Calculations on Sc4Pd5In (P4/mmm) with BLYP (remark: doubtful: it includes the strain energy of another functional's geometry) yield a heat of formation of -0.86 eV atom⁻¹.

Calculations on NdZnPO (R-3m) with GGA-PBEsol yield a N(E) within ~0.2 eV of E_F of 2.431 states/eV per atom, a spin polarization near the Fermi level of 99.83 % and a largest local magnetic moment (spin contribution) of 2.881 Bohr magnetons.

Calculations on C8H8Br4 (P21/c) (under 1 GPa) with r2SCAN+D3(BJ) yield a computed minimum direct band gap of 3.570 eV.

With PET-MAD-S 1.6+D3(BJ) (machine-learned potential), we obtain for Sn3S2Se4 (P3m1) a VRH shear modulus G of 19.78 GPa, an E_VRH of 50.47 GPa, a second-order elastic constant C11 of 113.0 GPa, a second-order elastic constant C12 of 41.37 GPa, a second-order elastic constant C13 of 14.49 GPa and a second-order elastic constant C33 of 35.47 GPa.

With GGA-PBEsol, we obtain for Cd6BeS3Te4 (R3m) (under 4 GPa) (remark: doubtful: the gap is so narrow that the bands may be crossed or inverted) a computed band gap of 0.07 eV.

Calculations on GaInPAs (Pmm2) with PBEsol0 yield a computed band gap of 1.71 eV.

With PBEsol+DMFT, we obtain for CrPd2 (Fmmm) a largest long-lived d-shell local moment in the paramagnetic state of 3.793 Bohr magnetons and a largest unscreened (instantaneous) d-shell local moment of 3.974 Bohr magnetons.

Calculations on Y3Al3In2N8 (P2/m) (cell parameters taken from Y3Sc3In2N8) with DD-RSH-CAM yield a computed minimum direct band gap of 2.588 eV.

Calculations on ZrRuCoGa (F-43m) with r²SCAN yield a V/N of 14.5 Å^3/atom.

With PET-OMAD-S (machine-learned potential), we obtain for Cs2TlCl3 (Immm) a VRH shear modulus G of 6.57 GPa, an E_VRH of 17.49 GPa, a ν_H of 0.331, a polycrystalline P-wave velocity of 2.471 km s⁻¹, a polycrystalline transverse sound velocity of 1.243 km s⁻¹ and a θ_D^el of 124.0 K.

Calculations on SrFe2Se6 (P-31m) with HSE (remark: doubtful: it includes the strain energy of another functional's geometry) yield a heat of formation of -0.41 eV atom⁻¹.

With HSE12s, we obtain for Ca2LiZn3Al4 (P-4m2) (remark: doubtful) a N(E) within ~0.2 eV of E_F of 0.334 states/eV per atom.

Calculations on Ag2SiS3 (Cmc21) with PET-MAD-S 1.6 (machine-learned potential) yield a V/N of 21.3 Å^3/atom.

With GGA-PBEsol, we obtain for Hg2PbSiP4 (I-4) a V/N of 23.6 Å^3/atom.

With rev-vdW-DF2, we obtain for TaW7 (Immm) a V/N of 16.1 Å^3/atom.

Calculations on Sr6In2O (Fm-3m) with r²SCAN yield a heat of formation of -0.90 eV atom⁻¹.